Calculations on NH* dissociation to H* and N* on HfN(100) with mixed Hf/N termination with harmonic transition-state theory on r2SCAN+rVV10//rev-vdW-DF2 (remark: the same calculation in rev-vdW-DF2 missed its lab check on barriers; the program warned about an electronic state) yield a log10 of the forward rate constant in s⁻¹ (200 °C) of -8.7, a log10 of the forward rate constant in s⁻¹ (300 °C) of -5.0, a log10 of the forward rate constant in s⁻¹ (400 °C) of -2.4 and a log10 of the backward rate constant in s⁻¹ (300 °C, per site at unit coverages) of 1.3.

Calculations on dissociation of adsorbed CH2CHCHCH2 into CH2CHCHCH* and H* on Si-terminated t-MoSi2(112) (tetragonal) with harmonic transition-state theory on rev-vdW-DF2 (remark: this method missed its lab check on barriers) yield a log10 of the forward rate constant in s⁻¹ (200 °C) of -2.0, a log10 of the forward rate constant in s⁻¹ (300 °C) of 0.6, a log10 of the forward rate constant in s⁻¹ (400 °C) of 2.4, a log10 of the backward rate constant in s⁻¹ (300 °C, per site at unit coverages) of 1.9 and a log10 of the reaction probability per collision from the gas (300 °C) of 0.0.

With harmonic transition-state theory on RPBE//rev-vdW-DF2, we obtain for SiCl2I2* dissociation to SiCl2I* + I* over the Ru/Si-terminated CsCl-type RuSi(110) slab (remark: it probably has a faster way to split; the reactant is unbound in this method, so this means little) a log10 of the forward rate constant in s⁻¹ (200 °C) of 11.3, a log10 of the forward rate constant in s⁻¹ (300 °C) of 11.7 and a log10 of the forward rate constant in s⁻¹ (400 °C) of 11.9.

Calculations on the reaction TiCpCl3* → Ti(cyclo[CCHCHCHCH])Cl3* + H* on Si-terminated C54-TiSi2(111) precovered with 7.3 CH3 per nm² (simulation cell of 1.36 nm² in the surface plane) with harmonic transition-state theory on r2SCAN+rVV10//rev-vdW-DF2 (remark: the same calculation in rev-vdW-DF2 missed its lab check on clean surfaces' barriers; the surface itself rearranges; the layer rearranges into a lower form than its reference; counts from the reactant's rearranged layer; the top may be too high, as its layer is in a higher form than the reactant's; may include a further rebuilding of the surface; may be too fast, as any rise to the separated fragments isn't counted) yield a log10 of the forward rate constant in s⁻¹ (200 °C) of -12.0, a log10 of the forward rate constant in s⁻¹ (300 °C) of -7.8 and a log10 of the forward rate constant in s⁻¹ (400 °C) of -4.8.

Calculations on the elementary step AlH(CH3)2Cl* + RuCl(CO)3* → Ru(CH3)Cl(CO)3* + AlH(CH3)Cl* on Al-terminated RuAl(100) with harmonic transition-state theory on optB88-vdW//rev-vdW-DF2 (remark: the same calculation in rev-vdW-DF2 missed its lab check on barriers) yield a log10 of the forward rate constant in s⁻¹ (200 °C, per site at unit coverages) of -6.2, a log10 of the forward rate constant in s⁻¹ (300 °C, per site at unit coverages) of -3.1, a log10 of the forward rate constant in s⁻¹ (400 °C, per site at unit coverages) of -0.9 and a log10 of the backward rate constant in s⁻¹ (300 °C, per site at unit coverages) of 3.2.

With harmonic transition-state theory on RPBE//rev-vdW-DF2, we obtain for the reaction Mo((CH3)3CN)2(N(CH3)2)2* + H* → Mo((CH3)3CN)2(N(CH3)2)* + HN(CH3)2* on Mo(110) (remark: only an estimate, as no saddle converged) a log10 of the forward rate constant in s⁻¹ (200 °C, per site at unit coverages) of -2.4, a log10 of the forward rate constant in s⁻¹ (300 °C, per site at unit coverages) of 0.4, a log10 of the forward rate constant in s⁻¹ (400 °C, per site at unit coverages) of 2.4 and a log10 of the backward rate constant in s⁻¹ (300 °C, per site at unit coverages) of -5.6.

With harmonic transition-state theory on rev-vdW-DF2, we obtain for formation of cyclo[CH2CH2CH2CH2CH]* and H* from cyclo[CH2CH2CH2CH2CH2]* on the Rh(211) facet (remark: this method missed its lab check on barriers) a log10 of the forward rate constant in s⁻¹ (200 °C) of 10.0, a log10 of the forward rate constant in s⁻¹ (300 °C) of 10.4, a log10 of the forward rate constant in s⁻¹ (400 °C) of 10.6, a log10 of the backward rate constant in s⁻¹ (300 °C, per site at unit coverages) of 6.0 and a log10 of the reaction probability per collision from the gas (300 °C) of -0.2.

With harmonic transition-state theory on rev-vdW-DF2, we obtain for Ru(C2H5)F4* → Ru(C2H4)F4* + H* on Ru(0001) (remark: this method missed its lab check on barriers) a log10 of the forward rate constant in s⁻¹ (200 °C) of 6.2, a log10 of the forward rate constant in s⁻¹ (300 °C) of 7.3, a log10 of the forward rate constant in s⁻¹ (400 °C) of 8.1 and a log10 of the backward rate constant in s⁻¹ (300 °C, per site at unit coverages) of 4.5.

Calculations on the surface reaction Co(CO)3_ads → Co(CO)2_ads + CO_ads over Co(0001) with harmonic transition-state theory on rev-vdW-DF2 (remark: this method missed its lab check on barriers; a ligand is bound by another atom than usual; the program warned about an electronic state) yield a log10 of the forward rate constant in s⁻¹ (200 °C) of 11.4, a log10 of the forward rate constant in s⁻¹ (300 °C) of 11.6 and a log10 of the forward rate constant in s⁻¹ (400 °C) of 11.7.

With harmonic transition-state theory on r2SCAN+rVV10//rev-vdW-DF2, we obtain for the dissociation of adsorbed SiI into adsorbed I and adsorbed Si on the Si-terminated TaSi2(10-12) surface (remark: the same calculation in rev-vdW-DF2 missed its lab check on barriers; the saddle is mainly another motion than the bond's breaking) a log10 of the forward rate constant in s⁻¹ (200 °C) of 6.5, a log10 of the forward rate constant in s⁻¹ (300 °C) of 7.5 and a log10 of the forward rate constant in s⁻¹ (400 °C) of 8.2.

With harmonic transition-state theory on rev-vdW-DF2, we obtain for the reaction N(CH3)2* → CH3NCH2* + H* on Si-terminated CoSi2(111) (remark: this method missed its lab check on barriers) a log10 of the forward rate constant in s⁻¹ (200 °C) of 2.4, a log10 of the forward rate constant in s⁻¹ (300 °C) of 4.4, a log10 of the forward rate constant in s⁻¹ (400 °C) of 5.8 and a log10 of the backward rate constant in s⁻¹ (300 °C, per site at unit coverages) of 6.0.

With harmonic transition-state theory on r2SCAN+rVV10//rev-vdW-DF2, we obtain for the surface reaction HfCl3(a) → HfCl2(a) + Cl(a) on the Si termination of HfSi(210) (unit cell axes b < c < a) (remark: the same calculation in rev-vdW-DF2 missed its lab check on barriers) a log10 of the forward rate constant in s⁻¹ (200 °C) of 2.1, a log10 of the forward rate constant in s⁻¹ (300 °C) of 3.9, a log10 of the forward rate constant in s⁻¹ (400 °C) of 5.1 and a log10 of the backward rate constant in s⁻¹ (300 °C, per site at unit coverages) of 9.9.

Calculations on O2(a) → 2 O(a) over Ir(111) with harmonic transition-state theory on RPBE//rev-vdW-DF2 yield a log10 of the forward rate constant in s⁻¹ (200 °C) of 11.8, a log10 of the forward rate constant in s⁻¹ (300 °C) of 12.1, a log10 of the forward rate constant in s⁻¹ (400 °C) of 12.2, a log10 of the backward rate constant in s⁻¹ (300 °C, per site at unit coverages) of -6.6 and a log10 of the reaction probability per collision from the gas (300 °C) of 0.0.

With harmonic transition-state theory on RPBE//rev-vdW-DF2, we obtain for the reaction Co(CH3C(CH2)CH3)(tmeda)Cl* → Co(tmeda)Cl* + CH3C(CH2)CH3* on Al/Co-terminated CoAl(110) (tmeda: tetramethylethylenediamine) (remark: a bond is so stretched that an adsorbate may be little more than its pieces; the barrier may be far too high, as the path may not begin at the reactant's lowest pose; no saddle, as the path falls straight to the products; further bonds break past the saddle) a log10 of the forward rate constant in s⁻¹ (200 °C) of 10.8, a log10 of the forward rate constant in s⁻¹ (300 °C) of 11.1 and a log10 of the forward rate constant in s⁻¹ (400 °C) of 11.3.

With harmonic transition-state theory on optB88-vdW//rev-vdW-DF2, we obtain for the reaction Ta(N(CH3)2)5(NH2)* → Ta(N(CH3)2)5(NH)* + H* on N-terminated ε-TaN(10-11) (remark: the same calculation in rev-vdW-DF2 missed its lab check on barriers) a log10 of the forward rate constant in s⁻¹ (200 °C) of 4.1, a log10 of the forward rate constant in s⁻¹ (300 °C) of 5.5, a log10 of the forward rate constant in s⁻¹ (400 °C) of 6.5 and a log10 of the backward rate constant in s⁻¹ (300 °C, per site at unit coverages) of -6.5.

With harmonic transition-state theory on r2SCAN+rVV10//rev-vdW-DF2, we obtain for the surface reaction CCHCHCHC_ads → CCHCHCC_ads + H_ads on IrAl(110), Al/Ir termination (remark: the same calculation in rev-vdW-DF2 missed its lab check on barriers) a log10 of the forward rate constant in s⁻¹ (200 °C) of -6.4, a log10 of the forward rate constant in s⁻¹ (300 °C) of -3.0, a log10 of the forward rate constant in s⁻¹ (400 °C) of -0.6 and a log10 of the backward rate constant in s⁻¹ (300 °C, per site at unit coverages) of 1.2.